DFT results

aqueous-phase attack of the OH⁻ ion that cleaves the Si–N bond of Si(NH<sub>2</sub>)<sub>3</sub>-NH<sub>2</sub> (a cluster representing silicon nitride), 4 extra explicit H2O, [etchant] = 1 M, associative pathway by ωB97M-V/SMD//B3LYP-D4 (remark: this method missed its lab check; the change with temperature is unreliable; ωB97M-V's Si-N barriers are far below those from measured etch rates) → effective activation Gibbs energy at 80 °C (maximum rise above the lowest preceding minimum, reactants included) 71.4 kJ mol⁻¹, per-bond log10 TST rate (rate in s⁻¹) for 1 M etchant at T = 80 °C 2.3